Calculated properties

- triclinic GeAt₄O₁₂ in P1̄, tungsten substituting for astatine (W_At), site 2i at 0.49 0.78 0.73: r2SCAN with HSE06 band edges PL FWHM (300 K, hole capture, initial charge -1) 0.54 eV
- hexagonal BaSi₄O₉ in P6̄c2, potassium substituting for barium (K_Ba): r2SCAN with HSE06 band edges (remark: further charges may be stable) number of unpaired electrons in the 0 charge state 1, number of unpaired electrons in the -1 charge state 0.00
- Cu3NbSe2S2 in Cmm2, F on S's site: r2SCAN with HSE06 band edges number of unpaired electrons in the +1 charge state 0.00, number of unpaired electrons in the 0 charge state 1, number of unpaired electrons in the -1 charge state 0.00
- CaGe(BO3)2 in R-3, Al on Ge's site: HSE06 (remark: further charges may be stable) (0/-1) level relative to the valence band maximum 0.93 eV, (0/-1) level's depth below the conduction band minimum 5.77 eV